{"formula": "K2Sn2S5", "sg": "C2/c", "xc": "LDA", "calculated minimum vertical gap between the valence and conduction bands [eV]": 1.61}
{"formula": "pyrite-type ruthenium(IV) oxide", "xc": "SCAN", "remark": "in its own antiferromagnetic order", "net spin moment [μB per atom]": 0.00}